Simulation summary

Calculations on a cubic Laves phase PrPt2(111)/tetragonal PbTiO3(100) Schottky contact with r2SCAN+rVV10 with HSE06 band edges (remark: this method failed a lab check: a barrier's change between two metals on one substrate; 4f levels left out) yield an n-type Schottky barrier height of 0.245 eV and a p-type Schottky barrier height of 2.61 eV.
With r2SCAN+rVV10 with HSE06 band edges, we obtain for a hexagonal Cr2AlC(0001)/tetragonal Rb2HgO2(110) Schottky contact (remark: this method failed a lab check: a barrier's change between two metals on one substrate) an n-type Schottky barrier height of 0.288 eV and a p-type Schottky barrier height of 3.10 eV.
With r2SCAN with hybrid band edges, we obtain for GaN with an amorphous Si0.1Zr0.9O2 overlayer (remark: a learned potential made the glass; this method failed a lab check: barrier for electrons) a CBO (Si0.1Zr0.9O2 − GaN) of 1.38 eV.
Calculations on P63/mmc Ti2AlN(0001) on F-43m BeSe(110) with r2SCAN+rVV10 with HSE06 band edges (remark: this method failed a lab check: a barrier's change between two metals on one substrate) yield an n-type Schottky barrier height of 0.881 eV and a p-type Schottky barrier height of 2.45 eV.